Computed values

InGa2Al3Sb6 (C2) / PET-OMat-S+D3(BJ) (machine-learned potential) / formation energy from the elements: -0.06 eV atom⁻¹
monoclinic Ge4 Ni7 Pd1 Si4 (Pm) / DFT (PBE) / formation energy from the elements: -0.40 eV atom⁻¹
orthorhombic Hg2 S2 Te1 Zn1 (Imm2) / DFT (r2SCAN) / formation energy from the elements: -0.40 eV atom⁻¹
hexagonal K1 Nb1 S2 (P6_3/mmc) / MACE-MPA-0 (machine-learned potential) / formation energy from the elements: -1.20 eV atom⁻¹
monoclinic Ge1 N4 Si2 (Pm) / DFT (PBEsol) / formation energy from the elements: -0.85 eV atom⁻¹
rhombohedral ordered LiTa0.5Nb0.5O3 (R3) / DFT (PBEsol) (remark: doubtful: it includes the strain energy of another functional's geometry) / formation energy from the elements: -2.71 eV atom⁻¹
orthorhombic ordered Cd0.75Zn0.25S0.5Se0.5 (Cmm2) / DFT (PBEsol) / formation energy from the elements: -0.62 eV atom⁻¹
LaScYSbO6 (R3) / SevenNet-0 (machine-learned potential) / formation energy from the elements: -2.87 eV atom⁻¹
Hg2PBr (R3m), sheet, 1 layer / PBE+D4 / formation energy from the elements: -0.06 eV atom⁻¹
Ga4AlSbAs4 (Cm) / DFT (PBE) / formation energy from the elements: -0.32 eV atom⁻¹
orthorhombic Br3 Cs1 Sr1 (Pnma) / DFT (PBEsol) / formation energy from the elements: -2.17 eV atom⁻¹
orthorhombic ordered Sn0.25Ge0.25Si0.5O2 (Immm) / DFT (PBE) / formation energy from the elements: -1.89 eV atom⁻¹
tetragonal Ge4 Pb1 Si2 Sn1 (I-4) / DFT (PBEsol) (remark: doubtful: it includes the strain energy of another functional's geometry) / formation energy from the elements: 0.10 eV atom⁻¹
rhombohedral ordered Sn0.5Ge0.25Si0.25 (R3m) / DFT (LDA) / formation energy from the elements: 0.17 eV atom⁻¹
orthorhombic Mo1 O1 S8 W2 (Cmmm) / DFT (PBEsol) / formation energy from the elements: -0.11 eV atom⁻¹
As2 Te3, sheet / DFT (PBEsol) / formation energy from the elements: 0.13 eV atom⁻¹
trigonal ordered Cd0.5Hg0.5Se (P3m1) / DFT (PBEsol) / formation energy from the elements: -0.39 eV atom⁻¹
MgCd2ZnHg2O6 (Cm) / DFT (PBEsol) / formation energy from the elements: -1.07 eV atom⁻¹
Pb2SeTe (Cm) / DFT (r2SCAN) / formation energy from the elements: -0.59 eV atom⁻¹
β-quartz GeO2 (P6_222) / DFT (PBE) / formation energy from the elements: -1.56 eV atom⁻¹ [expt.: GeO2 (hexagonal, P3121): formation enthalpy -557.82 kJ/mol (298 K)]
In6WO12 (R-3) / DFT (PBEsol) / formation energy from the elements: -1.78 eV atom⁻¹
rhombohedral ordered PbS0.2Se0.4Te0.4 (R3m) / DFT (PBEsol) / formation energy from the elements: -0.47 eV atom⁻¹
TaNbC2 (R-3m) / vdW-DF-cx (remark: doubtful: it includes the strain energy of another functional's geometry) / formation energy from the elements: -0.72 eV atom⁻¹
orthorhombic B4 Co1 (Pnnm) / DFT (PBE) (remark: doubtful: it includes the strain energy of another functional's geometry) / formation energy from the elements: -0.07 eV atom⁻¹
rhombohedral Re1 Ru1 (R-3m) / vdW-DF-C09 (remark: doubtful: it includes the strain energy of another functional's geometry) / formation energy from the elements: 0.06 eV atom⁻¹
orthorhombic Ag3 Cu3 Sn2 (Pmm2) / PBE+D3 (remark: doubtful: it includes the strain energy of another functional's geometry) / formation energy from the elements: -0.02 eV atom⁻¹
orthorhombic Ge2 Nb1 Ti1 (Cmmm) / DFT (PBEsol) / formation energy from the elements: -0.42 eV atom⁻¹
monoclinic C7 Ge1 Si8 (Pm) / PET-MAD-S 1.6 (machine-learned potential) / formation energy from the elements: 0.39 eV atom⁻¹
monoclinic ordered W0.5Mo0.5Si2 (C2/m) / DFT (LDA) (remark: doubtful: it includes the strain energy of another functional's geometry) / formation energy from the elements: -0.51 eV atom⁻¹
ordered FeSe0.75S0.25, sheet / SevenNet-0 (machine-learned potential) / formation energy from the elements: -0.37 eV atom⁻¹
Ba3SrO2I4 (Cm) / MACE-MPA-0 (machine-learned potential) / formation energy from the elements: -2.33 eV atom⁻¹
monoclinic ordered In0.2Ga0.4Al0.4As (Cm) / DFT (PBE) / formation energy from the elements: -0.37 eV atom⁻¹